Simulation summary

| formula | symmetry | system | theory | single-axis r.m.s. vibration amplitude of platinum at 298 K calculated with the PBEsol functional [angstrom] |
|---|---|---|---|---|
| MgPtAl₂ | Cmcm | element: Pt | PBEsol, harmonic | 0.072 |